Computed values

[r2SCAN] W₈ZnSi (space group P4/nmm, No. 129): rigidity modulus = 133 GPa, elastic modulus = 345 GPa
[r2SCAN, of the electrons alone, at long wavelengths] yttrium orthoaluminate (YAlO₃) (space group P6₃cm, No. 185): birefringence δ = 0.043, optical index n = 1.881; vs measured: YAlO3 (Pnma): size of the birefringence = 0.017 (single crystal, at 589 nm), refractive index = 1.97 (mean index)